Simulation summary

Q: What does PET-OMat-S (machine-learned potential) give for Li2NbO6Ta (No. 146)?
A: The enthalpy of mixing ΔH_mix from the R3c end members LiNbO3 and LiTaO3 is 2.658 meV per atom.